Relaxed structures from a DFT study of N on As's site at the As core of the perfect 60° dislocation in GaAs (F-43m)

They can include metastable forms and reference structures, such as a clean host or a free molecule. Learned potentials proposed many of the starting structures, and made any amorphous part.

The defect in the dipole's cell (As287Ga288N, charge -2), relaxed in r2SCAN:
576
Lattice="18.9511 -19.7375 -0.8986 22.6495 19.7375 0.508 0 0 16.0337" pbc="T T T"
As 24.839 -0.443 -0.226
As 23.032 -3.727 0.024
Ga 18.342 -2.895 0.022
Ga 25.332 -2.882 0.019
Ga 23.193 -6.193 0.147
As 16.102 -3.76 0.13
As 20.658 -16.884 0.207
Ga 23.054 -16.074 0.215
As 23.203 -13.596 0.233
Ga 25.568 -12.803 0.242
As 25.617 -10.304 0.225
Ga 20.94 -9.474 0.228
As 20.887 -7.012 0.176
As 27.961 -6.93 0.2
Ga 16.271 -6.197 0.248
As 30.339 -3.444 0.188
Ga 16.133 -16.039 0.269
As 16.282 -13.583 0.332
Ga 18.594 -12.758 0.27
As 18.634 -10.303 0.278
Ga 27.955 -9.451 0.254
Ga 30.301 -6.003 0.267
Ga 14.067 -9.45 0.409
As 14.002 -7.025 0.431
As 11.782 -10.259 0.528
Ga 11.605 -2.978 0.481
Ga 32.873 -2.742 0.493
As 11.105 -0.602 0.485
As 7.164 -7.029 0.736
Ga 9.454 -6.263 0.669
As 40.414 -0.448 0.659
As 33.5 -0.318 0.739
Ga 35.911 0.449 0.693
As 36.464 2.874 0.839
As 9.41 -3.874 0.861
Ga 5.135 -2.876 0.893
As 5.591 -0.467 1.036
Ga 1.196 0.419 1.048
Ga 32.144 3.98 1.011
Ga 34.447 7.07 0.969
As 29.908 3.119 1.145
As 32.137 6.37 1.065
As 8.827 2.58 1.171
Ga 11.345 3.39 1.248
As 11.318 5.968 1.233
Ga 27.568 7.086 1.241
Ga 29.822 10.305 1.169
Ga 8.03 0.096 1.333
Ga 13.65 6.9 1.313
As 13.658 9.428 1.265
As 27.53 9.505 1.26
Ga 16 10.26 1.341
Ga 22.974 10.275 1.35
As 16.058 12.751 1.349
Ga 25.321 13.58 1.342
As 16.276 2.821 1.445
Ga 25.452 3.743 1.409
As 18.415 6.143 1.398
As 25.322 6.188 1.351
Ga 20.717 6.975 1.397
As 20.671 9.436 1.372
As 23.018 12.727 1.379
Ga 18.417 13.551 1.393
As 25.471 16.02 1.418
As 14.475 -0.551 1.52
As 23.221 2.854 1.499
Ga 18.57 3.674 1.479
As 18.607 16.016 1.454
Ga 20.983 16.855 1.462
Ga 16.701 0.368 1.683
Ga 23.634 0.414 1.733
As 21.385 -0.454 1.756
As 28.285 -0.361 1.771
As 19.533 -3.73 2.045
Ga 21.807 -2.897 1.997
As 26.613 -3.667 2.067
Ga 14.938 -2.924 2.122
Ga 28.954 -2.778 2.122
Ga 30.274 0.911 2.065
Ga 19.555 -16.047 2.222
Ga 22.058 -12.763 2.237
As 22.105 -10.294 2.231
Ga 24.436 -9.481 2.222
As 17.43 -7.024 2.246
As 24.4 -7 2.166
Ga 19.709 -6.185 2.172
Ga 26.722 -6.151 2.185
As 17.208 -16.892 2.259
As 19.722 -13.586 2.264
As 29.118 -10.314 2.274
Ga 17.494 -9.468 2.286
As 31.477 -6.895 2.302
Ga 15.188 -12.723 2.351
As 15.203 -10.287 2.388
Ga 33.851 -6.128 2.45
Ga 12.86 -6.197 2.458
As 12.729 -3.775 2.478
As 34.009 -3.641 2.504
Ga 10.638 -9.469 2.555
As 10.605 -7.065 2.622
Ga 36.444 -2.865 2.568
As 36.962 -0.433 2.686
Ga 39.349 0.413 2.676
Ga 6.082 -6.154 2.754
Ga 32.572 0.736 2.788
As 6.168 -3.739 2.869
Ga 8.376 -2.664 2.85
N 8.428 -0.779 2.943
Ga 35.468 3.802 2.865
As 35.542 6.226 2.949
As 2.252 -0.439 3.044
As 33.177 3.092 2.983
Ga 4.67 0.337 3.137
As 5.234 2.798 3.101
Ga 7.688 3.577 3.108
As 7.773 6.08 3.147
Ga 31.004 7.137 3.092
Ga 28.766 3.915 3.167
As 28.726 6.323 3.228
Ga 10.137 6.899 3.193
As 30.971 9.538 3.152
Ga 12.49 10.308 3.247
As 12.729 2.741 3.278
As 14.903 6.135 3.34
As 24.121 9.458 3.347
Ga 26.402 10.323 3.279
As 26.434 12.754 3.328
As 26.606 2.914 3.42
Ga 15.029 3.654 3.399
As 21.891 6.156 3.408
Ga 17.223 6.969 3.388
Ga 24.168 7.01 3.359
As 17.186 9.445 3.355
Ga 19.511 10.262 3.376
As 19.565 12.726 3.395
Ga 21.894 13.558 3.393
Ga 24.411 16.876 3.442
Ga 13.39 0.305 3.477
As 19.78 2.848 3.515
Ga 22.048 3.699 3.488
As 22.075 16.012 3.458
Ga 20.179 0.398 3.718
Ga 27.053 0.497 3.722
As 17.926 -0.453 3.751
As 24.837 -0.44 3.783
As 23.029 -3.724 4.031
Ga 18.352 -2.889 4.03
Ga 25.329 -2.88 4.027
As 16.118 -3.76 4.136
As 20.663 -16.888 4.214
Ga 23.062 -16.07 4.196
As 23.205 -13.593 4.237
Ga 25.572 -12.805 4.248
As 25.618 -10.305 4.236
Ga 20.941 -9.472 4.234
As 20.886 -7.01 4.182
As 27.962 -6.934 4.213
Ga 23.192 -6.191 4.155
As 30.338 -3.444 4.197
Ga 16.133 -16.039 4.277
As 16.282 -13.583 4.339
Ga 18.593 -12.755 4.275
As 18.634 -10.3 4.283
Ga 27.957 -9.458 4.271
Ga 16.281 -6.195 4.253
Ga 30.3 -6.004 4.278
Ga 14.073 -9.459 4.406
As 14.016 -7.037 4.422
As 11.784 -10.259 4.529
Ga 11.657 -2.916 4.544
Ga 32.872 -2.742 4.502
Ga 9.077 0.129 4.472
Ga 9.455 -6.199 4.609
As 11.436 -0.483 4.556
As 7.172 -7.001 4.734
As 9.425 -3.783 4.722
As 40.412 -0.447 4.673
As 33.499 -0.318 4.747
Ga 35.911 0.449 4.703
As 36.465 2.873 4.848
Ga 5.104 -2.824 4.87
As 5.867 -0.531 5.036
As 8.953 2.646 5.021
Ga 32.144 3.981 5.018
Ga 34.447 7.071 4.975
Ga 1.193 0.412 5.054
As 32.137 6.37 5.071
As 29.907 3.119 5.153
Ga 11.359 3.554 5.184
As 11.328 6.064 5.207
Ga 27.572 7.095 5.249
Ga 29.831 10.327 5.175
Ga 13.668 6.924 5.321
As 13.666 9.444 5.274
As 27.538 9.516 5.266
Ga 25.32 13.577 5.348
Ga 25.453 3.746 5.419
As 18.414 6.149 5.409
As 25.325 6.193 5.36
Ga 20.716 6.978 5.408
As 20.669 9.437 5.381
Ga 16.005 10.267 5.352
Ga 22.972 10.274 5.358
As 23.017 12.725 5.388
As 16.061 12.756 5.36
Ga 18.419 13.552 5.405
As 25.466 16.011 5.429
As 16.283 2.823 5.454
As 23.221 2.856 5.51
Ga 18.57 3.684 5.495
As 18.609 16.017 5.467
Ga 20.984 16.855 5.476
As 14.597 -0.53 5.609
Ga 23.632 0.414 5.744
As 21.382 -0.453 5.772
As 28.283 -0.361 5.779
Ga 16.783 0.389 5.76
Ga 21.808 -2.896 6.008
As 19.537 -3.732 6.054
As 26.611 -3.667 6.075
Ga 14.975 -2.916 6.139
Ga 28.952 -2.778 6.13
Ga 30.272 0.911 6.072
Ga 19.556 -16.044 6.223
Ga 22.057 -12.763 6.24
As 22.104 -10.293 6.239
Ga 24.435 -9.481 6.23
As 24.398 -7 6.174
Ga 19.71 -6.186 6.18
Ga 26.721 -6.151 6.195
As 17.208 -16.89 6.268
As 19.721 -13.583 6.271
As 29.12 -10.337 6.292
Ga 17.494 -9.467 6.293
As 17.432 -7.025 6.255
As 31.475 -6.9 6.312
Ga 15.189 -12.722 6.358
As 15.203 -10.288 6.393
Ga 12.878 -6.24 6.45
Ga 10.63 -9.446 6.538
Ga 33.849 -6.13 6.46
As 12.784 -3.832 6.468
As 34.007 -3.642 6.514
As 10.592 -7.036 6.584
Ga 36.442 -2.864 6.578
As 36.96 -0.432 6.697
Ga 12.54 0.227 6.681
Ga 39.349 0.414 6.687
Ga 6.072 -6.189 6.769
As 6.134 -3.774 6.842
Ga 8.426 -3.024 6.824
Ga 32.57 0.736 6.795
Ga 35.468 3.802 6.872
As 9.032 -0.67 6.989
As 2.274 -0.445 7.043
Ga 4.7 0.329 6.961
As 33.177 3.092 6.99
As 35.542 6.227 6.955
As 5.239 2.784 7.078
Ga 7.706 3.483 7.053
As 7.788 6.021 7.126
Ga 31.004 7.138 7.097
As 12.591 2.703 7.172
Ga 28.766 3.915 7.174
As 28.726 6.323 7.235
Ga 10.145 6.863 7.219
As 30.97 9.54 7.156
As 14.867 6.067 7.347
Ga 12.488 10.302 7.259
Ga 26.397 10.31 7.288
As 26.425 12.739 7.336
As 26.606 2.914 7.429
Ga 14.957 3.552 7.397
As 21.888 6.153 7.417
Ga 17.19 6.932 7.398
Ga 24.165 7.005 7.368
As 17.172 9.419 7.364
As 24.116 9.452 7.354
Ga 19.5 10.247 7.386
As 19.562 12.715 7.405
Ga 21.892 13.552 7.403
Ga 24.416 16.874 7.446
As 19.778 2.842 7.526
Ga 22.044 3.697 7.499
As 22.078 16.008 7.471
Ga 27.052 0.495 7.73
As 17.957 -0.461 7.804
As 24.836 -0.441 7.793
Ga 20.197 0.396 7.752
As 23.029 -3.727 8.042
Ga 18.35 -2.902 8.042
Ga 25.329 -2.881 8.037
As 20.669 -16.884 8.214
Ga 23.069 -16.075 8.185
As 23.208 -13.599 8.237
Ga 25.581 -12.832 8.232
As 25.621 -10.324 8.233
Ga 20.939 -9.472 8.242
As 20.884 -7.01 8.192
As 27.96 -6.939 8.221
Ga 23.191 -6.194 8.165
As 16.117 -3.768 8.167
As 30.335 -3.446 8.205
Ga 16.132 -16.035 8.284
As 16.281 -13.58 8.348
Ga 18.592 -12.753 8.282
As 18.631 -10.298 8.292
Ga 27.957 -9.464 8.278
Ga 16.28 -6.196 8.261
Ga 30.299 -6.007 8.286
Ga 14.072 -9.467 8.415
As 14.017 -7.05 8.433
As 11.115 -0.619 8.397
As 11.776 -10.25 8.52
Ga 11.663 -2.983 8.48
Ga 32.869 -2.742 8.51
Ga 9.472 -6.325 8.647
As 7.164 -7.039 8.745
As 40.424 -0.447 8.678
Ga 35.905 0.452 8.71
As 9.47 -3.947 8.766
As 33.494 -0.318 8.755
Ga 5.175 -2.874 8.883
As 36.463 2.877 8.857
Ga 8.138 0.315 9.027
Ga 1.211 0.418 9.047
Ga 32.144 3.98 9.025
Ga 34.443 7.078 8.974
As 5.706 -0.459 9.051
As 8.83 2.718 9.132
As 32.135 6.37 9.078
As 29.908 3.117 9.159
Ga 11.355 3.38 9.219
As 11.322 5.957 9.236
Ga 29.819 10.296 9.186
Ga 13.648 6.889 9.324
Ga 27.567 7.081 9.259
As 13.657 9.42 9.281
As 27.527 9.498 9.276
Ga 25.45 3.74 9.427
As 18.398 6.121 9.415
As 25.32 6.185 9.368
Ga 20.702 6.963 9.414
As 20.665 9.427 9.389
Ga 15.997 10.254 9.358
Ga 22.97 10.271 9.366
As 16.058 12.746 9.367
As 23.023 12.726 9.396
Ga 18.416 13.548 9.412
Ga 25.329 13.583 9.356
As 25.496 16.029 9.434
As 14.43 -0.657 9.489
As 16.233 2.768 9.459
As 23.219 2.85 9.518
Ga 18.528 3.646 9.493
As 18.609 16.014 9.475
Ga 20.985 16.855 9.483
Ga 16.614 0.295 9.73
As 21.394 -0.458 9.793
As 28.285 -0.363 9.786
Ga 23.639 0.412 9.761
Ga 21.808 -2.902 10.021
As 19.535 -3.735 10.07
As 26.611 -3.671 10.084
Ga 28.951 -2.78 10.138
Ga 30.273 0.909 10.08
Ga 19.559 -16.041 10.227
Ga 22.061 -12.765 10.245
As 22.104 -10.296 10.245
Ga 24.441 -9.498 10.235
As 24.401 -7.012 10.181
Ga 19.707 -6.188 10.193
Ga 26.721 -6.156 10.203
Ga 14.969 -2.913 10.185
As 17.21 -16.888 10.273
As 19.723 -13.581 10.277
As 29.122 -10.346 10.297
Ga 17.49 -9.468 10.304
As 17.427 -7.027 10.267
As 31.474 -6.904 10.319
Ga 15.186 -12.722 10.369
As 15.199 -10.289 10.407
Ga 12.867 -6.25 10.457
Ga 33.848 -6.133 10.466
As 12.768 -3.847 10.461
As 34.005 -3.644 10.52
Ga 10.638 -9.498 10.562
As 10.607 -7.104 10.623
Ga 36.439 -2.865 10.583
As 36.958 -0.432 10.7
Ga 39.345 0.417 10.684
Ga 6.077 -6.204 10.776
Ga 8.462 -3.086 10.821
Ga 32.571 0.738 10.805
As 6.157 -3.779 10.874
Ga 35.465 3.811 10.879
As 33.176 3.094 10.998
As 35.536 6.237 10.961
As 9.044 -0.719 11.11
As 2.274 -0.431 11.053
Ga 4.672 0.403 11.066
As 5.219 2.836 11.11
Ga 7.666 3.586 11.139
Ga 31 7.125 11.108
Ga 28.766 3.907 11.183
As 7.773 6.079 11.165
As 28.723 6.313 11.245
Ga 10.153 6.852 11.224
As 30.967 9.523 11.167
As 12.67 2.64 11.273
Ga 12.487 10.295 11.265
Ga 26.394 10.306 11.296
As 26.425 12.738 11.345
Ga 13.189 0.139 11.39
As 26.606 2.908 11.436
Ga 14.972 3.597 11.408
As 14.876 6.093 11.355
As 21.882 6.147 11.423
Ga 17.199 6.942 11.403
Ga 24.16 7 11.375
As 17.176 9.425 11.371
As 24.113 9.449 11.363
Ga 19.503 10.251 11.393
As 19.565 12.718 11.412
Ga 21.896 13.555 11.41
As 19.762 2.835 11.526
Ga 22.033 3.689 11.502
As 22.089 16.012 11.475
Ga 24.432 16.876 11.453
Ga 20.162 0.388 11.746
Ga 27.057 0.492 11.741
As 17.911 -0.472 11.769
As 24.843 -0.445 11.804
Ga 25.331 -2.884 12.046
As 23.032 -3.732 12.05
Ga 18.344 -2.9 12.057
As 20.656 -16.879 12.228
Ga 23.046 -16.052 12.221
As 20.885 -7.015 12.201
As 27.962 -6.943 12.228
Ga 23.192 -6.198 12.17
As 16.118 -3.789 12.178
As 30.337 -3.447 12.212
Ga 16.134 -16.036 12.292
As 23.202 -13.584 12.255
Ga 18.593 -12.756 12.292
Ga 25.575 -12.818 12.279
As 18.63 -10.3 12.301
As 25.619 -10.316 12.257
Ga 20.939 -9.477 12.251
Ga 27.96 -9.47 12.287
Ga 16.275 -6.215 12.281
Ga 30.299 -6.009 12.293
As 16.28 -13.58 12.358
Ga 14.068 -9.466 12.43
As 14.006 -7.048 12.448
As 11.145 -0.634 12.413
Ga 11.641 -3.014 12.477
Ga 32.87 -2.742 12.517
As 11.777 -10.261 12.554
Ga 9.474 -6.35 12.663
As 40.409 -0.445 12.678
Ga 35.909 0.453 12.717
As 7.162 -7.046 12.758
As 9.461 -3.973 12.794
As 33.498 -0.318 12.763
Ga 5.174 -2.872 12.911
As 36.464 2.879 12.861
Ga 32.144 3.978 13.036
Ga 34.445 7.069 12.996
As 5.71 -0.458 13.087
Ga 8.158 0.299 13.141
Ga 1.184 0.426 13.053
As 32.136 6.367 13.089
As 8.837 2.716 13.153
As 29.908 3.115 13.17
Ga 11.369 3.407 13.242
Ga 29.816 10.289 13.194
As 11.322 5.971 13.252
Ga 13.651 6.896 13.335
Ga 27.565 7.078 13.266
As 13.657 9.424 13.291
As 27.525 9.495 13.284
Ga 25.449 3.737 13.433
As 18.405 6.133 13.424
As 25.318 6.182 13.375
Ga 20.708 6.969 13.423
As 20.668 9.432 13.397
Ga 15.998 10.256 13.366
Ga 22.972 10.274 13.375
As 16.058 12.748 13.374
As 23.024 12.729 13.405
Ga 18.416 13.549 13.418
Ga 25.331 13.582 13.367
As 25.499 16.029 13.445
As 16.249 2.809 13.469
As 23.217 2.849 13.521
Ga 18.549 3.663 13.505
As 18.608 16.015 13.479
Ga 20.984 16.855 13.485
As 14.433 -0.567 13.595
Ga 16.665 0.357 13.714
As 21.384 -0.461 13.784
As 28.288 -0.363 13.797
Ga 23.632 0.41 13.761
Ga 21.808 -2.903 14.026
As 19.535 -3.737 14.077
As 26.614 -3.668 14.091
Ga 14.927 -2.938 14.144
Ga 28.954 -2.78 14.147
Ga 30.275 0.909 14.092
Ga 19.553 -16.043 14.246
Ga 24.434 -9.481 14.247
As 24.4 -7.001 14.19
Ga 19.709 -6.191 14.2
Ga 26.722 -6.151 14.207
As 17.207 -16.89 14.283
As 19.72 -13.583 14.288
Ga 22.056 -12.764 14.266
As 22.103 -10.294 14.257
As 29.121 -10.347 14.309
Ga 17.493 -9.473 14.317
As 17.43 -7.032 14.281
As 31.474 -6.902 14.327
Ga 15.187 -12.72 14.38
As 15.198 -10.284 14.421
Ga 12.86 -6.236 14.472
Ga 33.849 -6.131 14.474
As 12.73 -3.826 14.485
As 34.007 -3.642 14.527
Ga 10.633 -9.473 14.588
Ga 36.441 -2.864 14.59
As 10.594 -7.072 14.666
As 36.961 -0.431 14.708
Ga 39.349 0.415 14.698
Ga 6.076 -6.193 14.786
Ga 32.573 0.737 14.814
As 6.162 -3.772 14.896
Ga 8.477 -3.079 14.854
Ga 35.469 3.803 14.89
As 33.178 3.092 15.008
As 35.542 6.227 14.976
As 2.233 -0.431 15.051
Ga 4.608 0.412 15.067
As 5.212 2.829 15.121
Ga 31.002 7.129 15.117
As 8.993 -0.713 15.239
Ga 7.683 3.521 15.193
Ga 28.765 3.911 15.191
As 7.776 6.041 15.193
Ga 10.145 6.849 15.244
As 30.967 9.529 15.178
As 12.666 2.69 15.304
As 28.724 6.317 15.254
Ga 12.486 10.298 15.274
Ga 26.397 10.31 15.305
As 26.605 2.911 15.444
Ga 14.989 3.61 15.432
As 14.881 6.102 15.367
As 21.889 6.151 15.431
Ga 17.206 6.949 15.414
Ga 24.165 7.004 15.383
As 17.178 9.43 15.38
As 24.116 9.452 15.372
Ga 19.506 10.254 15.401
As 19.564 12.72 15.419
As 26.426 12.741 15.356
Ga 21.894 13.555 15.417
Ga 13.097 0.213 15.454
As 19.778 2.842 15.534
Ga 22.046 3.694 15.51
As 22.079 16.012 15.479
Ga 24.418 16.874 15.46
Ga 20.176 0.394 15.742
Ga 27.054 0.494 15.747
As 17.922 -0.461 15.761
